Calculated properties

Crystal  Space group  Case  Method  Remark  Total magnetization of the cell [Bohr magnetons]  Maximum local spin moment [Bohr magnetons]
La2ZnPtO6  R-3  Vac_La^× center, 30 atoms per supercell  DFT (LDA)  doubtful: the moment doesn't fit the electron count, so bands are partly filled on this k-mesh  2.155  0.519
Y3PO3  P-1  Vac_P^× center, 28 atoms per supercell  DFT (LDA)  doubtful  0.000  0.000
OII-hafnium dioxide  -  Ru_Hf center, site fraction 1/8  r2SCAN-L  -  2  1.530
HP-clinoenstatite magnesium metasilicate  -  As_Si center, site fraction 1/8  r2SCAN+rVV10  -  1  0.259
chalcopyrite magnesium silicon diphosphide  I-42d  Ni_Si center, site fraction 1/16  r2SCAN+rVV10  -  2  0.819
ilmenite-type zinc tin trioxide  -  Sc_Sn center, 25% Sc doping  r2SCAN+rVV10  -  1  0.111
gamma-indium(II) selenide  R3m  vanadium-for-Se substitution (site 1 of 2), site fraction 1/14  r2SCAN+D3(BJ)-ATM  -  5  3.247
AgAlS2 (silver aluminum disulfide)  P3m1  Mo_Ag center, site fraction 1/9  DFT-r2SCAN  -  5  3.076
rhombohedral BiAlO3  -  Cu_Al center, site fraction 1/8  PBEsol+U  -  2  0.930
ordered Cd0.8Hg0.2S0.6Te0.4  Cm  Sb_Te center (site 1 of 2), site fraction 1/6  r2SCAN0  doubtful  0.000  0.000
HfCl2Br2  P2/c  Se substituting for Br, 1 in 12  DFT-PBEsol  -  1  0.861
MgAc2O4  I4/mmm  Vac_Mg^× center, 35 atoms per supercell  DFT-r2SCAN  -  2  0.306